First-principles data

With ωB97M-V//ωB97X-D3(BJ), we obtain for the gas-phase reaction e + GeCl3(NCO) → GeCl2(NCO) + Cl⁺ + 2e (remark: not checked against measurements) a thermochemical threshold at 0 K of 16.84 eV.